{"compound": "Si(100)-(2×1), with one H on each dimer atom", "system": "etch step (*Si)2(*SiH)SiH + H2O(g) → (*Si)2SiH(OH) + *SiH2 (H2O breaking the Si-Si dimer bond), 1.18 nm² cell", "method": "transition-state theory on rev-vdW-DF2//r2SCAN+rVV10", "remark": "r2SCAN+rVV10 missed its lab check on barriers", "log10 of the gas-surface reaction rate per open site in s⁻¹ at 1 Torr and 25 °C, gas phase as the initial state": -15.6, "log10 of the gas-surface reaction rate per open site in s⁻¹ at 1 Torr and 250 °C, gas phase as the initial state": -7.8, "log10 of the gas-surface reaction rate per open site in s⁻¹ at 1 Torr and 600 °C, gas phase as the initial state": -3.5, "log10 of the rate constant (s⁻¹) from the adsorbed state at 25 °C": -9.2, "log10 of the rate constant (s⁻¹) from the adsorbed state at 250 °C": -0.3}
{"compound": "F/α-cristobalite SiO2(101) at a coverage of 4.9 nm⁻²", "system": "etch step (*O)2SiF2 + COF2(g) → (*O)SiF3 + *OCOF (COF2 breaking the Si-O back bond; once the site has reacted with 1 HF), simulation cell of 1.63 nm²", "method": "transition-state theory on HSE06-D3(BJ)//r2SCAN+rVV10 with a ωB97M-V cluster correction", "remark": "r2SCAN+rVV10 missed its lab check on barriers", "log10 of the elementary-step rate per free surface site in s⁻¹ from the gas at p = 1 Torr and T = 25 °C": -31.3, "log10 of the elementary-step rate per free surface site in s⁻¹ from the gas at p = 1 Torr and T = 250 °C": -17.8, "log10 of the elementary-step rate per free surface site in s⁻¹ from the gas at p = 1 Torr and T = 600 °C": -10.4, "log10 of the rate constant in s⁻¹ for reaction from the adsorbed state at 25 °C": -23.8, "log10 of the rate constant in s⁻¹ for reaction from the adsorbed state at 250 °C": -9.2}
{"compound": "H-terminated Si(001)-(2×1)", "system": "reaction PH3(g) + H* → PH2* + H2(g) (exchange with a surface group; the two bonds swap partners) at a surface Ge atom next to Ge, A = 2.36 nm² per surface cell", "method": "transition-state theory on rev-vdW-DF2//r2SCAN+rVV10", "remark": "not checked against measurements", "common logarithm of the barrier-crossing frequency per free site, in s⁻¹, from the gas at 1 Torr and 400 °C": -10.0, "common logarithm of the barrier-crossing frequency per free site, in s⁻¹, from the gas at 1 Torr and 600 °C": -7.0, "common logarithm of the barrier-crossing frequency per free site, in s⁻¹, from the gas at 1 Torr and 800 °C": -5.0, "common logarithm of the barrier-crossing frequency per free site, in s⁻¹, from the gas at 1 Torr and 1000 °C": -3.6}
{"compound": "Ge(100)-(2×1):Cl with one Cl per dimer atom", "system": "etch step (*Ge)2(*GeCl)GeCl + HF(g) → (*Ge)2(*GeCl)GeF + HCl(g) (HF replacing Cl), simulation cell of 1.28 nm²", "method": "transition-state theory on r2SCAN+rVV10", "remark": "this method missed its lab check on barriers", "log10 of the elementary-step rate per free surface site in s⁻¹ from the gas at p = 1 Torr and T = 25 °C": -8.4, "log10 of the elementary-step rate per free surface site in s⁻¹ from the gas at p = 1 Torr and T = 250 °C": -3.6, "log10 of the elementary-step rate per free surface site in s⁻¹ from the gas at p = 1 Torr and T = 600 °C": -1.0, "log10 of the rate constant in s⁻¹ for reaction from the adsorbed state at 25 °C": -4.0, "log10 of the rate constant in s⁻¹ for reaction from the adsorbed state at 250 °C": 3.2, "log10 of the rate constant in s⁻¹ for reaction from the adsorbed state at 600 °C": 7.0}
{"compound": "H-covered GaN(0001)-2×2 with N adatoms", "system": "reaction Al(CH3)3(g) + H* → Al(CH3)2* + CH4(g) (exchange with a surface group; the molecule's C atom bonds to the surface group's H atom, and the rest of the molecule stays on the surface) at a surface N adatom, 1.05 nm² cell", "method": "transition-state theory on r2SCAN+rVV10", "remark": "not checked against measurements; a lower path may exist", "common logarithm of the barrier-crossing frequency per free site, in s⁻¹, from the gas at 1 Torr and 700 °C": 0.9, "common logarithm of the barrier-crossing frequency per free site, in s⁻¹, from the gas at 1 Torr and 900 °C": 0.9, "common logarithm of the barrier-crossing frequency per free site, in s⁻¹, from the gas at 1 Torr and 1100 °C": 0.9, "log10 of the rate constant in s⁻¹ from the adsorbed state at 700 °C": 8.2, "log10 of the rate constant in s⁻¹ from the adsorbed state at 900 °C": 9.0, "log10 of the rate constant in s⁻¹ from the adsorbed state at 1100 °C": 9.6}
{"compound": "β-Si3N4(0001) with 6.0 NH2 and 6.0 NH per nm²", "system": "etch step (*N)Si(OH)3 + HCOOH(g) → *NH + Si(OCHO)(OH)3(g) (HCOOH breaking the last Si-N back bond; once the site has reacted with 2 H2O), 1.50 nm² cell", "method": "transition-state theory on ωB97M-V//r2SCAN+rVV10 with a CCSD(T) cluster correction", "remark": "r2SCAN+rVV10 missed its lab check on barriers", "log10 of the gas-surface reaction rate per open site in s⁻¹ at 1 Torr and 250 °C, gas phase as the initial state": -8.7, "log10 of the gas-surface reaction rate per open site in s⁻¹ at 1 Torr and 600 °C, gas phase as the initial state": -5.1, "log10 of the rate constant (s⁻¹) from the adsorbed state at 25 °C": -16.2, "log10 of the rate constant (s⁻¹) from the adsorbed state at 250 °C": -4.1, "log10 of the rate constant (s⁻¹) from the adsorbed state at 600 °C": 2.4}